Computed values

According to HSE06, Cd1 Sn4 Te5 (space group I4/m, tetragonal) has a bulk modulus B of 44 GPa.